Compound & Space group & Method & Result \\
\hline
MgCdO2 & R-3m & GGA-PBEsol & calculated bandgap energy 1.4 eV \\
rhombohedral GaBP2 & #160 & PET-MAD-S 1.6 (machine-learned potential) & C44 75.56 GPa; VRH Poisson's ratio 0.207; Vickers hardness HV from an empirical formula 12.27 GPa; polycrystalline longitudinal sound velocity 7.644 km s⁻¹; vt (polycrystal) 4.646 km s⁻¹; ΘD (elastic) 610.1 K \\